{"formula": "BN", "sg": "F-43m", "case": "Mg on B's site next to Mg on B's site, charge -1, spin 1/2, about C2v symmetry, nucleus: B with 4 N at 1.53 to 1.58 Å, 4.05 Å from the atom with the most spin, mean of 2 alike", "xc": "PBEsol on HSE06 geometries", "isotropic ¹¹B hyperfine coupling constant [MHz]": -2.55, "dipolar hyperfine coupling T of ¹¹B (A∥ = a_iso + 2T) [MHz]": 1.09, "¹¹B nuclear quadrupole coupling eQV_zz/h [MHz]": -0.36, "spin density integrated over the atom's Voronoi cell [electrons]": 0.004}